Computed values

We ran DFT-HSE06 on OsGe in P213 (remark: doubtful) and found that its CBM effective mass is 2.15 m_0.
We ran DFT-PBEsol on CaI4Tl2 in #12 and found that its CBM effective mass is 0.47 m_0.